Simulation summary

NiVO4 (C2/m), (001) surface, 18.0 Å film; DFT-PBEsol (remark: doubtful); electron work function 6.29 eV
FeTaSi (Pnma), (100) face, 9.2 Å thick film; DFT (LDA); theoretical VBM–CBM gap 0.00 eV
Y4SiSe3 (I4/mmm), (100) face, 11.4 Å thick film; r²SCAN+SOC (remark: doubtful: it includes the strain energy of another functional's geometry); specific surface energy 0.66 J/m2
Al2In5N2P5 (Imm2), neutral indium antisite on the aluminum site (next to 4 P), 28-site supercell; revPBE0; theoretical widest gap in the density of states around EF 1.222 eV; theoretical energy gap between occupied and unoccupied states 1.222 eV
PdRb2SSe (Cmc2_1); HISS; theoretical VBM–CBM gap 2.61 eV
PdZrGe (Pnma), substitutional tin impurity at the germanium site, 1/8 substitution; DFT (r2SCAN); substitution energy E_sub 0.87 eV
Pd3PtSb (C2/m), substitutional indium impurity at the palladium site (next to 6 Pd, 1 Pt and 5 Sb), 1/18 substitution; DFT-PBEsol; substitution energy E_sub 0.02 eV
AgCo3 (Pmmn); DFT (r2SCAN); theoretical VBM–CBM gap 0.00 eV
Zn5Rh5Sr2 (Pmmm), neutral rhodium antisite on the zinc site (next to 4 Rh and 4 Zn), 24-site supercell; DFT-PBEsol; electronic density of states near the Fermi level (within about 0.4 eV) 0.832 states/eV per atom
RuLaBa2O6 (P-1), substitutional iridium impurity at the ruthenium site, 1/4 substitution; hybrid DFT (HSE06) (remark: not the ground state; doubtful); theoretical widest gap in the density of states around EF 1.235 eV
Ga2BN3 (Imm2), (100) face, 4.4 Å thick film; DFT (r2SCAN); mean nearest-neighbour (NN) spacing 1.638 angstrom; slab thickness d between the centres of the outermost atoms 3.042 angstrom; minimum distance between any two atoms 1.446 angstrom
Mo2NbTiN4 (P-6m2), neutral niobium antisite on the molybdenum site, pure-element reservoirs, 32-atom supercell; MACE-MPA-0 (machine-learned potential); defect formation energy -1.19 eV
ordered HfSSe0.25Te0.75 (P3m1), substitutional phosphorus impurity at the sulfur site (site 2 of 4), 1/12 substitution; SevenNet-0 (machine-learned potential) (remark: doubtful: it includes the strain energy of another functional's geometry); substitution energy E_sub 1.96 eV
PdNi4, (110) film, about 9 Å thick ({100} on the underlying cubic axes), with Pt for the outermost Pd; DFT-PBEsol; electronic density of states near the Fermi level (within about 0.2 eV) 1.693 states/eV per atom; DOS spin polarization near EF -74.79 %; largest atomic spin magnetic moment 0.796 μB
MoMgF5 (C2/c), neutral magnesium antisite on the molybdenum site, 28-site supercell; hybrid DFT (HSE06) (remark: not the ground state; doubtful); theoretical widest gap in the density of states around EF 2.711 eV
Sn2Au2LaBa (P-3m1), (11-20) face, 4.8 Å thick film; DFT (r2SCAN); electron work function 3.33 eV
SnFeLaSrO6 (Pc); PBEsol+DMFT (remark: not the ground state); max. long-lived d moment (PM state) 4.699 μB; max. d-shell μ_inst 4.727 μB
Pb3SnSe4 (I4/mmm), (100) surface, 9.1 Å film; DFT-PBEsol; specific surface energy 0.25 J/m2
ReRb2Br6 (Fm-3m), (110) face, 11.1 Å thick film; optPBE-vdW (remark: not the ground state); conduction band minimum below the vacuum level 4.89 eV
ordered MoReS2.5TeSe0.5 (Pm); vdW-DF2 (remark: doubtful: it includes the strain energy of another functional's geometry); ΔEf -0.34 eV atom⁻¹
Co6Nb6Ta (R-3m); PET-OMat-S (machine-learned potential); V/N 14.4 Å3/atom
AlCa3O (Pm-3m), substitutional tantalum impurity at the calcium site, 1/24 substitution; r²SCAN+SOC (remark: doubtful); substitution energy E_sub 2.44 eV
Na2PdCl6 (R-3), sheet, 1 layer; DFT (LDA); theoretical VBM–CBM gap 1.77 eV
SnSe3 (P2_1/m); DFT-PBEsol; unit-cell edge length a 5.775 angstrom; b 4.089 angstrom; lattice parameter c 9.302 angstrom; density 5.586 g cm⁻³; mean nearest-neighbour (NN) spacing 2.520 angstrom; conventional unit cell angle β 105.8 deg
Sn2Co (I4/mcm), substitutional gallium impurity at the cobalt site, 1/8 substitution; DFT-PBEsol; substitution energy E_sub 0.92 eV
ordered Hg0.5Zn0.5S (Pmc2_1), (010) face, 20.7 Å thick film; TASK; theoretical VBM–CBM gap 1.89 eV
Y6C2NTe3, (010)-oriented slab, ~11 Å thick ({11-20} of the parent hexagonal lattice), outermost Te replaced by S; hybrid DFT (HSE06); electronic density of states near the Fermi level (within about 0.2 eV) 0.390 states/eV per atom
CdAs2 (P4_12_12), (001) face, 5.1 Å thick film; DFT (LDA) (remark: doubtful: it includes the strain energy of another functional's geometry); specific surface energy 0.41 J/m2
V5Ba5O14 (P-3m1), substitutional phosphorus impurity at the vanadium site (site 2 of 3), 1/5 substitution; DFT (r2SCAN); unit-cell edge length a 5.768 angstrom; lattice parameter c 12.83 angstrom; average of the 6 shortest interatomic distances from the doping site 2.213 angstrom; relative change in volume per atom 6.489 %
ordered CsRbK0.5Na0.5As (P3m1); hybrid DFT (HSE06); excess enthalpy over a mechanical mixture of P-6m2 Rb4KNaAs2 and P-6m2 Cs4KNaAs2 5.864 meV atom⁻¹
tetragonal In2S3, substitutional selenium impurity at the sulfur site (site 1 of 3), 1/24 substitution; r²SCAN+rVV10; substitution energy E_sub 0.41 eV
Al5ZnCo4 (P4/mmm), (110) face, 6.0 Å thick film; DFT-PBEsol; electron work function 4.79 eV